Calculated properties

formula & space group & theory & remark & result \\
\hline
SnRh$_{4}$Mn$_{2}$Lu & P4/mmm & r2SCAN meta-GGA & - & calculated density 10.73 g/cc; energy relative to competing phases -18 meV/atom; E$_{coh}$ 5.16 eV/atom; density of states at the Fermi energy 0.25 per eV per atom \\
Li$_{17}$Mn$_{7}$O$_{25}$Se & Cm & r2SCAN+U & the magnetic order is undecided & magnetization M 0.40 μB per atom \\